Crystal, Symmetry, System, Method, Remark, Result
3C-SiC, F-43m, interstitial P, DFT (r2SCAN), the spin is unsure; a lower state may be missing; the guest may have taken a host atom's site, unpaired electrons (charge +5) 0.0; unpaired electrons (charge +3) 0.0
Al7BN8, "Cm, #8", "W_Al defect, ordered alloy, Wyckoff position 4b, coordinated by 4 N at an average distance of 1.90 Å", DFT (r2SCAN), the spin is unsure, "unpaired electrons (charge +3) 0.0; unpaired electrons (charge +2) 1; unpaired electrons (charge +1) 2; unpaired electrons (charge -1) 2; local moment on the W atom (charge +2, in its PAW sphere) 0.76 μB; local moment on the W atom (charge +1, in its PAW sphere) 1.51 μB"
zinc-blende InP, F-43m, interstitial Co, r2SCAN+rVV10, a lower state may be missing, "unpaired electrons (charge +2) 3; unpaired electrons (charge +1) 2; local moment on the Co atom (charge +2, in its PAW sphere) 2.19 μB; local moment on the Co atom (charge +1, in its PAW sphere) 1.79 μB"
hexagonal boron nitride, -, Sr_B defect, r2SCAN+rVV10, the spin is unsure, "unpaired electrons (charge +1) 2; unpaired electrons (charge 0) 1; unpaired electrons (charge -1) 0.0; local moment on the Sr atom (charge +1, in its PAW sphere) 0.01 μB; local moment on the Sr atom (charge 0, in its PAW sphere) 0.01 μB"